DFT results

| formula | space group | system | functional | remark | result |
|---|---|---|---|---|---|
| substitutional As on Si sites at the MoSi2(110)/TiN(111) interface (tetragonal MoSi2, Ti-terminated TiN) | - | solute coverage 1 atom per 0.71 nm², 4:9 coincidence cell, 0.1° rotation, TiN strained 0.9% and 0.6% | DFT (r2SCAN) | this method missed its lab check; an idealized interface, with no sites tried inside the TiN; the conductor would break within itself first | change in Griffith work of interfacial separation per solute atom (Rice-Wang, negative if embrittling), solute on the MoSi2 fracture surface -0.44 eV; ΔW_sep/A, solute on the MoSi2 fracture surface -0.10 J/m^2 |
| cubic tantalum carbide | Fm-3m, #225 | H bound to the C vacancy, H coordinated by 6 Ta | DFT (r2SCAN) | - | lowest of the three local vibrational mode energies of H (host atoms fixed) 71 meV; intermediate ħω of the three localized H modes in a rigid host lattice 71 meV; highest H vibrational frequency ħω in the rigid-lattice approximation 71 meV |
| [Fe(HS)(H2O)5]²⁺ in aqueous solution | - | octahedral, sextet; ligand, in any protonation state: sulfide | B3LYP-D4/C-PCM with no outer waters | - | harmonic wavenumber of the highest-frequency mode 3819 1/cm |
| amorphous InGaZnO4 of low density (5.53 g/cm³) | - | O atom (bonded to 2 In and 1 Ga at 1.88 to 2.13 Å), defect-free, quenched sample 4 | LAK on r2SCAN geometries | such values missed their lab check; a learned potential made the glass | oxygen-17 quadrupolar coupling C_Q 4.10 MHz |
| hydrogen interstitial defect in a-Ga-Zn-O, Ga/Zn = 2/1 | - | mean across sites | hybrid DFT (HSE06) | a learned potential made the glass; probably too shallow; leaves out levels buried in the valence band, so may be too shallow | EKS − E_CBM for the occupied H level, q = -1 -2.69 eV |
| TiAlN2 | I41/amd | F trapped at a vacancy of N, F next to 3 Al and 3 Ti | PBEsol on rescaled r2SCAN geometries | not checked against measurements | binding energy of interstitial fluorine to the vacancy excluding ZPE (positive for attraction) 5.52 eV; zero-point-corrected vacancy binding energy E_bind of interstitial F (ZPE from r2SCAN, positive when binding is favorable) 5.53 eV |
| solid Hf(C8H14NO2)2(OtBu)2 (C8H14NO2 has SMILES CC1(C)COC(C(C)(C)[O-])=N1) | - | molecular crystal, space group P21/c, 4 formula units per primitive cell | r2SCAN-D4//rev-vdW-DF2 | the same calculation in rev-vdW-DF2 missed its lab check on differences between like compounds | electronic sublimation energy (no vibrational corrections) 120.1 kJ mol⁻¹; estimated sublimation enthalpy ΔH_sub at 298 K (static ΔE_sub − 2RT) 115.2 kJ mol⁻¹; D4 dispersion contribution to the static sublimation energy 84.4 kJ mol⁻¹ |
| amorphous indium gallium zinc oxide with an atomic ratio of In:Ga:Zn = 4:2:3 | - | O atom (bonded to 3 In and 1 Zn; 3.37 Å from the defect) at an O vacancy (charge +2; the missing O was bonded to 2 In, 1 Ga and 1 Zn; nearest metals Ga at 2.0 Å, In at 2.1 Å, In at 2.5 Å, Zn at 2.6 Å and Zn at 3.2 Å) | DFT (r2SCAN) | such values missed their lab check; a learned potential made the glass | oxygen-17 quadrupolar coupling C_Q 2.24 MHz; η (EFG) 0.75 |
| gas-phase reaction SiH3 → SiH2 + H | - | - | PBE0-D3(BJ) | - | bond dissociation enthalpy (BDE) at 298 K 300.6 kJ mol⁻¹; entropy of reaction at 298 K and 1 bar 105 J/(mol K) |
| the aqueous reaction H2O + Si(OH)3(OSiF(OH)2) → SiF(OH)3 + Si(OH)4 | - | undissociated molecules at 1 mol/L in pure water, no explicit solvent | PBE0-D3(BJ)/SMD//B3LYP-D4 | checked against only a few measurements | G(products) − G(reactants) at 25 °C 2.2 kJ mol⁻¹ |
| zinc-blende GeSi | F-43m | In on Ge's site, ordered model, charge -1, no free-carrier scattering, 1e20 defects/cm³ | HSE06 (partly with r2SCAN force constants) + T-matrix and Boltzmann transport | the same calculation in r2SCAN missed its lab check on dopants that give free carriers; the real, disordered material conducts heat much less well | lattice thermal conductivity κL at 200 K 91.9 W/(m·K); lattice thermal conductivity κL at 400 K 50.6 W/(m·K); lattice thermal conductivity κL at 600 K 37.0 W/(m·K) |
| the gas-phase reaction Si(OMe)3(OtBu) → Si(OMe)3 + OtBu | - | - | ωB97M(2)//PBE0-D3(BJ) | not checked against measurements | bond dissociation enthalpy (BDE) at 298 K 529.5 kJ mol⁻¹ |